DFT results

La3InO6 in Cmc21; r²SCAN; volume: 16.5 Å³ per atom